Calculated properties

* monoclinic ZrO2 (P2_1/c, no. 14), complex formed by a substitutional Sr impurity at the Zr site and a substitutional Ta impurity at the Zr site (Sr_Zr–Ta_Zr), charge -2, spin 1/2, about C1 symmetry, nucleus: O with 1 Zr at 1.99 Å, 1 Ta at 2.00 Å and 1 Sr at 2.44 Å, 2.0 Å from the atom with the most spin: r²SCAN on HSE06 geometries (remark: the sign means little, as η is near 1) ¹⁷O quadrupole coupling constant -1.70 MHz
* NiCl2(10-14) with a single NiCl2 unit added, reaction Ni* + 2 Cl* + CH3OH(g) → NiCl(OCH3)(g) + HCl(g) at the added Ni atom (originally bonded to 4 Cl), 1.44 nm² supercell: ωB97M-V//r²SCAN+rVV10 (remark: r2SCAN+rVV10 missed its lab check on which materials etch) overall reaction energy, normalized per atom removed 2.21 eV
* amorphous InGaZnO4 with 6.9 OH groups per square nanometer, reaction O-H* + O-GaEt2* → (O)2GaEt* + C2H6 (later ligand exchange; following O-H* + GaEt3 → O-GaEt2* + C2H6; the grafted Ga is bonded to two O of the surface), 1.16 nm² supercell: r²SCAN+rVV10 (remark: not checked against measurements; includes a rearrangement after desorption; one patch of a glass that a learned potential made) E_des (product) -0.87 eV
* amorphous Ga-Zn oxide (Ga:Zn = 1:2), Zn atom (bonded to 4 O and 1 H; to 4 O without the defect; 1.85 Å from the defect) at an O vacancy with one H 2.8 Å away (charge -1; as H on metal; the missing O was bonded to 3 Ga; the metals nearest to the vacant site are Ga at 1.5 Å, Ga at 1.6 Å, Ga at 2.5 Å, Zn at 3.3 Å and Zn at 3.7 Å): DFT (r2SCAN) (remark: such values missed their lab check; a learned potential made the glass; metals trap two of the electrons, and in HSE06 such forms are almost never as stable as charge +1) QCC C_Q for Zn-67 15.6 MHz, electric-field-gradient (EFG) asymmetry η 0.48